Calculated properties

Zn2AuYGe [I4mm] by DFT-r2SCAN -> elastic constant C33 169.2 GPa, elastic constant C44 45.11 GPa, Poisson's ratio (Hill) 0.296, longitudinal wave speed c_L in a polycrystal 4.305 km/s, transverse wave speed c_T in a polycrystalline solid 2.319 km/s, elastic-constant Debye temperature T_D 290.4 K
cristobalite-type germanium dioxide [P41212], +0.8% biaxial strain parallel to (100) by MACE-MPA-0+D3(BJ) (machine-learned potential) -> total energy per atom referenced to zero strain 0.328 meV/atom, direction-averaged in-plane stress σ_ip (positive for tension) 0.430 GPa
SnHfS2Te2 [P-3m1], +2% biaxial strain parallel to (0001) by r²SCAN-L -> density of states within about 0.2 eV of the Fermi energy 0.161 states/eV per atom
Mg2CaS3 [C2/m] by HLE16 -> harmonic mean of the directional hole effective masses 0.699 m₀